crystal  space group  case  method  remark  result
gas-phase reaction HfCpCl3 + Si(CH3)(OSiH3)3 → Hf(CH3)CpCl2 + SiCl(OSiH3)3  -  second reactant: a molecular model of a methyl; surface modeled: a low-k organosilicate  PBE0-D3(BJ)//ωB97X-D3(BJ)  not checked against measurements; another of the model's groups binds in the highest saddle, which may lie too low  enthalpy barrier at 298 K with respect to the free reactants on the singlet potential energy surface 153.8 kJ mol⁻¹
substitutional tungsten (W_In) near the interface in an amorphous Al<sub>2</sub>O<sub>3</sub>-on-In<sub>3</sub>GaZn<sub>2</sub>O<sub>8</sub> stack, both layers amorphous  -  at a depth of 2.5 Å in amorphous In<sub>3</sub>GaZn<sub>2</sub>O<sub>8</sub> from interface 1  TASK  one site in one model; shallow levels aren't counted  stable charge state at the VBM of amorphous In<sub>3</sub>GaZn<sub>2</sub>O<sub>8</sub> 3 e; equilibrium charge state at E<sub>F</sub> = E<sub>C</sub> in a-In<sub>3</sub>GaZn<sub>2</sub>O<sub>8</sub> 2 e
ligand redistribution WCl<sub>6</sub>(g) + BH<sub>3</sub>(g) → WHCl<sub>5</sub>(g) + BH<sub>2</sub>Cl(g)  -  -  PW6B95-D3(BJ) on a saddle from the learned potential OrbMol-v2  not checked against measurements; DFT didn't confirm this saddle  transition-state energy without ZPE or thermal corrections vs. the free reactants (singlet route, step 2 of 2) -36.9 kJ mol⁻¹
beta-Si<sub>3</sub>N<sub>4</sub>  P6<sub>3</sub>/m  Sb on the N site, charge state -2, at the N site coordinated by 3 Si at 1.73–1.74 Å  r2SCAN  -  Bader charge on a single Si atom at 1.8 Å from the defect centre 1.46 e; Bader charge on a single Si atom at 1.9 Å from the defect centre 2.13 e; Bader charge on a single Si atom at 2.0 Å from the defect centre 2.04 e; Bader charge on a single N atom at 2.8 Å from the defect centre -2.31 e; N Bader charge averaged over 2 atoms of the type with the lower signed value among 2 types 2.9 Å from the defect center -2.31 e; Bader charge of one N atom 2.9 Å from the defect center (higher value of the 2 types at that distance) -2.20 e
HfZrO4  Pc  vacancy of O, on the O site with 2 Hf + 1 Zr neighbours at a mean 2.11 Å, net spin 0 μB at charge +2 and 1 μB at charge +1  HSE06  -  mass-weighted displacement ΔQ between charge states +2 and +1 3.44 amu^½ Å; largest atomic displacement between the +2 and +1 charge states 0.20 Å
clean (110) facet of W  -  methoxo(methyl)bis(methylcyclopentadienyl)hafnium adsorbed on a full inhibitor layer of pyridine (bound by pyridine → C5H4N* + ½ H2; 4.7 per nm²), in-plane cell area 1.48 nm²  transition-state theory on rev-vdW-DF2//r2SCAN+rVV10  not checked against measurements; with estimated vibrations  log10(k<sub>des</sub>/s⁻¹) for molecular desorption at 150 °C 12.9
bixbyite In<sub>2</sub>O<sub>3</sub>  Ia-3  Ru on the In site, charge +2, spin 3/2, on the In site with 6 O at a mean 2.18 Å, about S6 symmetry, nucleus: O with 1 Ru at 1.96 Å and 3 In at 2.24 to 2.33 Å, 1.96 Å from the atom with the most spin, mean of 6 alike  r2SCAN on HSE06 geometries  -  ¹⁷O quadrupolar coupling constant C<sub>Q</sub> -3.59 MHz; spin density integrated over the atom's Voronoi cell 0.106 electrons
4H-SiC  P63mc  vacancy of C next to a vacancy of Si, 4H polytype, charge +1, spin 3/2, on the hexagonal site of C and the hexagonal site of Si, about C3v symmetry, nucleus: C with 4 Si at 1.88 to 1.89 Å, 2.91 Å from the atom with the most spin, mean of 6 alike  DD-PBE0 on HSE06 geometries  a state with opposed spins is lower; not HSE06's ground state  isotropic ¹³C hyperfine coupling constant 6.36 MHz; dipolar ¹³C hyperfine coupling constant T (A∥ = a<sub>iso</sub> + 2T) 1.68 MHz; spin density integrated over the atom's Voronoi cell 0.045 electrons
a-InGaZnO<sub>4</sub> model prepared by cooling at 3 K/ps  -  O atom (bonded to 1 Ga and 2 Zn; 2.77 Å from the defect) at an O vacancy holding two H (charge 0; as two H on metals; the missing O was bonded to 3 In and 1 Zn; nearest metals Zn at 1.9 Å, In at 2.2 Å, In at 2.2 Å, In at 2.3 Å and Ga at 3.1 Å)  r2SCAN  not checked against measurements; a learned potential made the glass; with the core hole its sign may differ  initial-state O 1s core-level shift (CLS) from the mean O binding energy in the defect-free film -0.32 eV; O 1s binding energy shift without final-state effects, relative to the same atom in the absence of the defect -0.02 eV
hexagonal GaN  -  interstitial Ir, N↑ − N↓ equivalent to 0 μB at q = +1 and 1 μB at q = 0  r2SCAN + one-dimensional multiphonon theory with HSE06 coupling  a lower electronic state was found; other routes probably dominate; such values missed their lab check badly, and real capture can be far faster  direct MPE electron capture cross section at 300 K (initial charge +1) 9.3e-15 cm²
gas-phase ion-pair formation e⁻ + Al(iPr)3 → Al(iPr)2⁺ + iPr⁻ + e⁻  -  -  r2SCAN-D4//ωB97X-D3(BJ)  not checked against measurements  minimum energy thermochemically required for the reaction at 0 K 9.14 eV
a-SiO<sub>2</sub> slab with 4.1 surface OH per nm²  -  reaction C5H13O2Si* + H* → C3H8 + C2H6O2Si* at a full inhibitor layer of trimethoxy(propyl)silane (bound by Si(nPr)(OMe)3 + H* → SiC5H13O2* + CH4O; 2.8 per nm²), in-plane cell area 1.45 nm²  rev-vdW-DF2//r2SCAN+rVV10  r2SCAN+rVV10 missed its lab check on layers' densities and losses; one patch of a glass that a learned potential made; the slab has a lower form  reaction energy excluding product desorption -0.80 eV; E<sub>rxn</sub>, separated final state -0.66 eV; reaction energy for desorption of the gaseous product 0.14 eV
gaseous SiH3(SH)  -  name: (sulfanyl)silane  B2GP-PLYP-D3(BJ)//ωB97X-D3(BJ)  not checked against measurements  ionization energy without geometry relaxation 9.90 eV; adiabatic ionization potential 9.59 eV
the gas-phase dissociative electron attachment e⁻ + GeI → Ge + I⁻  -  -  CCSD(T)//ωB97X-D3(BJ)  not checked against measurements; an atom's spin-orbit lowering may be too small  minimum energy thermochemically required for the reaction at 0 K -0.16 eV
Zr-doped o-HfO<sub>2</sub> (Pca2₁) at 25% of the cation sites, with the dopants layered in successive adjacent cation planes perpendicular to b  -  Hf<sub>24</sub>Zr<sub>8</sub>O<sub>64</sub> cell at zero stress, coherent polarization reversal via the tetragonal structure  r2SCAN  not checked against measurements  polarization reversal barrier 72.8 meV per formula unit; energy offset of the reversed-polarization state from the starting state, without dopant migration -0.1 meV per formula unit; spontaneous polarization P<sub>s</sub> (half the switched charge along c) 52.1 μC cm⁻²
single palladium atom on the (111) face of silver  -  -  r2SCAN+rVV10  this method missed its lab check on metal adatoms  atomic adsorption energy with respect to the isolated atom (negative means binding) -3.066 eV